Computed values

Ag4Cu3 (space group C2/m) was studied in vdW-DF-cx, where its density of states N(E) averaged over approximately EF ± 0.2 eV equals 0.274 states/eV per atom.
A slab cut parallel to the (110) plane of HfPtNiIn (thickness ~9 Å, Sn replacing the outermost In atoms) was studied in r2SCAN meta-GGA, where its density of states N(E) averaged over approximately EF ± 0.2 eV equals 0.621 states/eV per atom.
Within LDA (VWN), a slab cut parallel to the (010) plane of MoCr (t_film ≈ 11 Å, surface ∥ parent {110}_cubic, outermost Cr → V) is found to have a density of states N(E) averaged over approximately EF ± 0.2 eV of 0.888 states/eV per atom.
Within r2SCAN+rVV10, the (100) Ni5Zn2As surface (space group I4/mmm) (9.0 Å slab) is found to have a density of states N(E) averaged over approximately EF ± 0.2 eV of 0.805 states/eV per atom.